First-principles data

crystal; case; theory; remark; ⁶⁷Zn A-tensor principal value closest to zero [MHz]; principal component of A(⁶⁷Zn) with the second-largest absolute value [MHz]; largest-magnitude principal value of the ⁶⁷Zn hyperfine tensor [MHz]
wurtzite zinc monoxide; missing O atom (V_O), charge +1, spin 1/2, about C3v symmetry, nucleus: Zn with 3 O at 1.93 to 1.94 Å, with the most spin, mean of 3 alike; hybrid DFT (HSE06); "this charge is never the stable one; the isotropic part lacks core polarization"; 63.0; 63.1; 79.9